Lu31SbO32(O2)16 (space group Cm)
functional: r2SCAN
cell volume per atom: 12.2 Å³/atom

TaTlS3 (space group Pnma, No. 62)
functional: HSE06 with spin-orbit coupling where it matters, averaged at 300 K, over all directions
average hole effective mass (HSE06): 1.02 mₑ

sodium stannate trihydrate (Na2Sn(OH)6) (space group P-3, No. 147)
functional: the RPA on parting layers (on PBEsol's orbitals, with r2SCAN+rVV10's spacing and relaxation)
E_exf (RPA): 22.4 meV Å⁻²

Zn8In7BP8S8 (space group P1), (-412) surface
functional: r2SCAN
remark: may be polar
surface energy per unit area: 0.66 J/m2

NiPrGe3 (space group Cmmm, No. 65)
functional: r2SCAN
compression modulus: 101 GPa

Ga2AlAsSe3 (space group Cm), (010) surface
functional: r2SCAN
surface energy per unit area: 0.50 J/m2

CrB-type yttrium monosilicide, (0 1 0) face
functional: RPBE
E_ads(N) from RPBE: -0.62 eV

LaAgAl2 (space group Cmcm)
functional: r2SCAN
cell volume per atom: 23.1 Å³/atom